| Formula | Case | Functional | Remark | Energy relative to the polar form [meV per 5-atom cell] |
|---|---|---|---|---|
| monolayer of In₂Se₃ based on the α-In₂Se₃ structure | at -2% biaxial strain, in a form with sixfold metals and the middle anion moved along a lattice vector, on the polar form's lattice | r2SCAN+rVV10 | not checked against measurements | -39.63 |
| monolayer Ga₂S₃ in the α-In₂Se₃ structure | at -1% biaxial strain, in a form with sixfold metals and the middle anion moved along a lattice vector, on the polar form's lattice | DFT (LDA) | not checked against measurements | 112.32 |
| an α-In2Se3-type monolayer of In2S3 | at +2% biaxial strain, in a form with sixfold metals and the middle anion centred (AbCaB), on the polar form's lattice | r2SCAN+rVV10 | not checked against measurements | 101.45 |
| monolayer Ga₂Se₃ in the α-In₂Se₃ structure | at +2% biaxial strain, in a form that is polar, but stacked as AbBaC, on the polar form's lattice | DFT (LDA) | not checked against measurements | 8.23 |